Simulation summary

Crystal; Case; Theory; SiF3 height at 14.8 fs relative to its initial position [Å]; SiF3 height at 31.3 fs relative to its initial position [Å]; SiF3 height at 50.8 fs relative to its initial position [Å]; SiF3 height at 73.3 fs relative to its initial position [Å]; SiF3 height at 101.8 fs relative to its initial position [Å]
(110) face of silicon with every top atom singly terminated by hydrogen and a subsequent HF loading of 2.4 nm⁻²; recoil ejection of SiF3 from the surface, kick along the outward normal to the group SiF3 as a whole, which has 1 Si-Si bond to the surface and whose Si lies 0.95 Å below the highest atom, 1.25 nm² cell at 0 K, one trajectory after a recoil of 5.433 eV; r2SCAN molecular dynamics; 0.51; 1.02; 1.53; 2.02; 2.50